DFT results

r2SCAN gives the (001) surface plane of Fe₄Ni₅ (space group P4/mmm) a surface energy of 2.63 J/m^2.
r2SCAN gives the (102) surface plane of YMoN₂ (space group Pnma) a surface energy of 2.03 J/m^2.
r2SCAN+rVV10 gives the (201̄) surface plane of LiPbI₃ (space group P2₁/m) a surface energy of 0.19 J/m^2.
r2SCAN gives the (101) surface plane of AgRuTe₄ (space group P2/m) a surface energy of 0.48 J/m^2.
r2SCAN+rVV10 predicts that the (023) surface plane of Sc₄GaS₂ (space group Cmcm) has a surface energy of 1.31 J/m^2.
r2SCAN+rVV10 gives the (105) surface plane of Zr₂Nb₂Pt (space group I4/mmm) a surface energy of 2.20 J/m^2.
r2SCAN predicts that the (010) surface of Ba2Al3Si (space group Pmm2) has a surface energy of 0.85 J/m^2.
r2SCAN predicts that the (311) surface plane of ScTi₂N₂ (space group C2/m) has a surface energy of 1.63 J/m^2.